At the DFT (r2SCAN) level, Zn4CuCa5 (space group P4/mmm) shows a formation energy of -0.17 eV per atom.